| crystal | space group | case | lab value | functional | remark | result |
|---|---|---|---|---|---|---|
| Sr2Pb4O4BrCl3 | P1 | -1% biaxial strain in the (001) plane | - | DFT (LDA) | - | calculated energy band gap 2.2 eV |
| Ba2CaTaO6 | C2/m | -1% biaxial strain in the (001) plane | - | MACE-MPA-0 (machine-learned potential) | - | strain energy 1.570 meV/atom; mean in-plane stress (negative in compression) -1.604 GPa |
| MnB4 | Immm | - | - | SCAN | - | calculated energy band gap 0.0 eV |
| Ni2AgCu5 | C2/m | - | - | PET-OMat-S (machine-learned potential) | - | E_f 0.1 eV atom⁻¹ |
| Mg4Pd3Cu | R-3m | - | - | hybrid DFT (HSE06) | - | V/N 16 Å³ per atom |
| ScTi2MnO6 | R3 | - | - | hybrid DFT (HSE06) | doubtful: the run may have ended in a false, metastable or unconverged electronic or spin state | magnetic moment 0.4 μB per atom |
| Ag2Co5Cu | Cmmm | - | - | PET-OMat-S (machine-learned potential) | without LO-TO splitting | highest optical phonon frequency at Γ 261 1/cm |
| ZrRhAl5 | P4/mmm | - | - | SOGGA | - | E_f -0.6 eV atom⁻¹ |
| VCo2Al | P4/mmm | - | - | DFT-PBEsol | - | E_f -0.4 eV atom⁻¹ |
| Mn2Pd4InSb | R-3m | - | - | DFT-PBEsol | - | magnetic moment 1.1 μB per atom |
| Mg6Te5Se | C2/m | -2.4% uniaxial strain along [010] | - | DFT (r2SCAN) | - | harmonic average of the effective mass of holes over crystal directions 0.362 m₀; strain energy 4.192 meV/atom; uniaxial normal stress (compression negative) -2.249 GPa |
| Sc2TeSe | P1 | - | - | DFT (r2SCAN) | - | E_f -1.5 eV atom⁻¹ |
| gadolinium ditelluride | P4/nmm | -1% uniaxial strain along [001] | - | mBEEF | - | calculated energy band gap 0.0 eV |
| cobalt arsenic sulfide | Pmn21 | started as P21 | CoAsS (cobaltite, Pca21): density 6.33 g/cm³ (from specific gravity) | DFT (r2SCAN) | - | ρ 6.261 g/cm^3; average nearest-neighbour interatomic distance 2.267 Å; a 3.464 Å; b lattice parameter 4.583 Å; c-axis lattice parameter 5.543 Å; minimum Co–neighbor distance d_min 2.244 Å |
| HfTiTl4Al6 | Amm2 | - | - | DFT-PBEsol | - | DOS near EF (about ±0.4 eV) 0.504 states/eV per atom; relative energy vs. I-42m ordering -1.009 meV/atom |
| Ag3AsO4 | R3c | -1% uniaxial strain along [11-20] | - | hybrid DFT (HSE06) | doubtful | strain energy 0.219 meV/atom; uniaxial normal stress (compression negative) -0.417 GPa |